First-principles data

K3LaBr6(11-20) surface (space group R-3, rhombohedral), 4.1 Å slab | rev-vdW-DF2 | calculated band gap 2.11 eV